{"formula": "layered hexagonal MgMoN₂", "case": "[0001], [112̄0] shear strain component = +4.5%", "xc": "DFT-r2SCAN", "energy relative to the unstrained cell [meV/atom]": 11.03, "shear stress [GPa]": 8.122}
{"formula": "In₂O₃", "sg": "Pbcn, #60", "case": "(010)-plane biaxial strain: -1.5%", "xc": "PET-OMat-S (machine-learned potential)", "energy relative to the unstrained cell [meV/atom]": 4.925, "mean in-plane stress, positive in tension [GPa]": -4.184}
{"formula": "ThSi2-type YSi2", "sg": "I41/amd", "case": "+1.5% biaxial strain in the (001) plane", "xc": "PET-OMat-S (machine-learned potential)", "energy relative to the unstrained cell [meV/atom]": 1.917, "mean in-plane stress, positive in tension [GPa]": 0.875}
{"formula": "Ge₂HfO₈Zr", "sg": "I4̄m2, #119", "case": "(100)-plane biaxial strain: -3%", "xc": "PET-OMat-S (machine-learned potential)", "energy relative to the unstrained cell [meV/atom]": 32.78, "mean in-plane stress, positive in tension [GPa]": -15.47}
{"formula": "InGaZnO4", "sg": "R3m", "case": "-2% biaxial strain in the (11-20) plane", "xc": "DFT-r2SCAN", "energy relative to the unstrained cell [meV/atom]": 7.464, "mean in-plane stress, positive in tension [GPa]": -4.913}
{"formula": "Pb2Cd2S3Se", "sg": "R-3m", "case": "+1.2% shear strain between [1-100] and [0001]", "xc": "DFT-r2SCAN", "energy relative to the unstrained cell [meV/atom]": 0.372, "shear stress [GPa]": 0.415}
{"formula": "wurtzite CdSe", "sg": "P63mc", "case": "+2% uniaxial strain along [1-100]", "xc": "DFT-r2SCAN", "energy relative to the unstrained cell [meV/atom]": 1.400, "uniaxial stress, positive in tension [GPa]": 0.870}
{"formula": "AsS₃Zn", "sg": "C2/m, #12", "case": "(001)-plane biaxial strain: +1.5%", "xc": "r2SCAN+D3(BJ)", "energy relative to the unstrained cell [meV/atom]": 4.316, "mean in-plane stress, positive in tension [GPa]": 2.177}
{"formula": "Ba₄GeS₄Se₄Si", "sg": "Pm, #6", "case": "under uniaxial strain of +1.5% in the [010] direction", "xc": "DFT-PBEsol", "energy relative to the unstrained cell [meV/atom]": 1.067, "uniaxial stress, positive in tension [GPa]": 0.794}
{"formula": "AgBS₂", "sg": "I4̄2d, #122", "case": "-3% (001) biaxial strain, out-of-plane dimension fixed", "xc": "PET-OMat-S+D3(BJ) (machine-learned potential)", "energy relative to the unstrained cell [meV/atom]": 22.96, "mean in-plane stress, positive in tension [GPa]": -8.391}
{"formula": "AgBaLaS₃", "sg": "Cmcm, #63", "case": "under uniaxial strain of -3% in the [001] direction", "xc": "r2SCAN+SOC", "energy relative to the unstrained cell [meV/atom]": 5.829, "uniaxial stress, positive in tension [GPa]": -2.387}
{"formula": "CaF₆Ni", "sg": "R3̄, #148", "case": "+4.5% [11̄00] uniaxial strain, lateral dimensions fixed", "xc": "r2SCAN+rVV10", "energy relative to the unstrained cell [meV/atom]": 4.228, "uniaxial stress, positive in tension [GPa]": 2.276}
{"formula": "Cs₃MoNaO₈W", "sg": "P3m1, #156", "case": "(0001)-plane biaxial strain: +0.5%", "xc": "DFT-r2SCAN", "energy relative to the unstrained cell [meV/atom]": 0.207, "mean in-plane stress, positive in tension [GPa]": 0.324}
{"formula": "Cu2HgSnTe4", "sg": "I-42m", "case": "+1.5% biaxial strain in the (001) plane", "xc": "PET-MAD-S 1.6 (machine-learned potential)", "energy relative to the unstrained cell [meV/atom]": 2.045, "mean in-plane stress, positive in tension [GPa]": 0.731}
{"formula": "Cd₃MgS₂Se₂", "sg": "R3m, #160", "case": "(0001)-plane biaxial strain: -2%", "xc": "DFT-PBEsol", "energy relative to the unstrained cell [meV/atom]": 6.846, "mean in-plane stress, positive in tension [GPa]": -2.742}
{"formula": "SnGe5Si2", "sg": "Cmm2", "case": "+3% biaxial strain in the (001) plane", "xc": "PET-OMat-S (machine-learned potential)", "energy relative to the unstrained cell [meV/atom]": 13.81, "mean in-plane stress, positive in tension [GPa]": 2.856}